1. Ru5Rh (space group C2/m), (001) surface, 8.5 Å film: DFT-PBEsol calculated band gap Eg 0.0 eV
2. Mg3Be3NiO8 (space group C2/m): DFT-PBEsol (remark: doubtful: the cell and its end members may not have kept one structure) E_mix (ref. Mg6NiO8 and Be6NiO8, both Fm-3m) 109.2 meV atom⁻¹
3. Mg6AuBi2 (10-10) (space group P-62m), 19.8 Å thin film: HISS mean density of states in a window of roughly ±0.2 eV centred on EF 0.115 states/eV per atom
4. CuZnAs (space group Cmc21), point defect Si(As), substitution level 1/8: PET-OMAD-S (machine-learned potential) energy of substitution 0.3 eV
5. MoP2 (molybdenum diphosphide) (space group P21): DFT (r2SCAN) cell length a 3.165 Å, lattice parameter b 4.997 Å, lattice constant c 5.815 Å, density ρ 5.925 g/cm^3, mean NN distance 2.263 Å, mean nearest-neighbor distance dNN(P) 2.153 Å
6. Ti4RuFe3 (space group P4/mmm), (110) surface, 4.2 Å film: DFT-PBEsol specific surface energy 2.7 J/m2
7. SrRh2O6 (space group P-31m), point defect Pt(Rh), substitution level 1/6: optB88-vdW mean density of states in a window of roughly ±0.4 eV centred on EF 0.725 states/eV per atom, near-EF spin polarization -0.50 %, net spin magnetic moment per cell 4.873 μ_B, largest on-site spin moment 0.525 μ_B
8. Pd12Au3Bi (space group P4/mmm), neutral Au vacancy (site 2 of 2), 32-atom cell: DFT-PBEsol mean density of states in a window of roughly ±0.4 eV centred on EF 1.098 states/eV per atom
9. Ta2NiS4 (space group P-3m1), 2D sheet, 2 ML: v2-sregTM magnetization M 0.2 μB/atom
10. Sc2Te3 (scandium(III) telluride) (space group P21/m), (010) surface plane, 8.1 Å thin film: HSE12s calculated band gap Eg 1.7 eV
11. Ni6Au2SnPb11 (space group Pm): hybrid DFT (HSE06) mean density of states in a window of roughly ±0.4 eV centred on EF 0.385 states/eV per atom
12. CaPt2Ga2 (space group P4/nmm), neutral Ca vacancy, 30-atom cell: HSE12s mean density of states in a window of roughly ±0.4 eV centred on EF 0.352 states/eV per atom
13. GdSi (gadolinium monosilicide) (space group Pnma), (010) surface plane, 5.8 Å thin film: PBEsol+U workfunction 3.4 eV
14. B1 gallium nitride, point defect B(Ga), substitution level 1/27: PBEsol0 calculated widest DOS gap near the Fermi level EF 2.670 eV, calculated gap between the highest occupied and lowest unoccupied levels 2.670 eV; vs experiment: undoped GaN (P63mc): band gap 3.4 eV (bulk)
15. TlHfSe2Cl (space group P21/m): hybrid DFT (HSE06) cell volume per atom 30 Å³ per atom
16. Ga4AlSb5 (100) (space group I-4), 9.7 Å thin film: hybrid DFT (HSE06) ionisation energy 5.1 eV
17. Fe2CoPt5Ni4 (space group P1): hybrid DFT (HSE06) calculated band gap Eg 0.0 eV
18. Ti5Co4Cu (110) (space group P4/mmm), 6.2 Å thin film: DFT (r2SCAN) (remark: doubtful) mean density of states in a window of roughly ±0.2 eV centred on EF 0.559 states/eV per atom, largest on-site spin moment 1.410 μ_B, near-EF spin polarization 2.38 %
19. NbVO5 (space group Pnma), point defect Hf(V), substitution level 1/4: r2SCAN+D3(BJ)-ATM energy of substitution 0.4 eV
20. Mg2ZrTi (110) (space group P4mm), 6.3 Å thin film: r2SCAN+D3(BJ) mean density of states in a window of roughly ±0.2 eV centred on EF 1.397 states/eV per atom
21. Nb3B2 (space group P4/mbm), (101) surface, 8.7 Å film: hybrid DFT (HSE06) (remark: doubtful: it includes the strain energy of another functional's geometry) specific surface energy 3.6 J/m2
22. Cd3Zn5S2Te6 (space group Cm): DFT-PBEsol calculated widest DOS gap near the Fermi level EF 0.317 eV, calculated gap between the highest occupied and lowest unoccupied levels 0.317 eV
23. NbW4Mo (11-20) (space group P3m1), 9.0 Å thin film: DFT-PBEsol (remark: doubtful) mean density of states in a window of roughly ±0.2 eV centred on EF 0.666 states/eV per atom
24. Ta2Al (space group I4/mcm): DFT-PBEsol mean density of states in a window of roughly ±0.2 eV centred on EF 0.571 states/eV per atom